With r2SCAN, we obtain for triclinic LiCuS (P-1) (without spin polarization) a volume per atom of 18 A^3/atom.